| Formula | Space group | Theory | Vzz(Ni) [×10²¹ V/m²] | Asymmetry parameter η of the Ni EFG tensor | Absolute value of eQV_zz/h at the nickel nucleus [MHz] | Position of the highest-frequency peak in the nickel NQR spectrum [MHz] |
|---|---|---|---|---|---|---|
| Li4NiMn3P4O16 | Pm | r2SCAN+U | -1.63 | 0.00 | 6.37 | 3.19 |